* Mg4Zn3 (space group P63/m), (0001) surface, film thickness 6.9 Å: r2SCAN+D3(BJ)-ATM surface energy 0.86 J/m2
* NbFeNi2 (space group I4/mmm), (100) surface, 7.2 Å film: DFT (PBEsol) workfunction 4.41 eV
* SrAuSbSe3 (space group P21/m), (010) surface, 6.0 Å film: HSE06 hybrid DFT electron affinity 3.73 eV
* Na2MnH6 (space group Fm-3m): vdW-DF-cx+SOC net magnetization 0.33 μ_B/atom